First-principles data

Within DFT (r2SCAN), orthorhombic Au6AgPd (space group Cmmm, #65) is found to have an enthalpy of formation of -0.1 eV atom⁻¹.
Within HLE17, Cs4SSe (space group R-3m) (remark: doubtful) is found to have a reciprocal of the direction-averaged inverse hole effective mass of 3.154 m_e.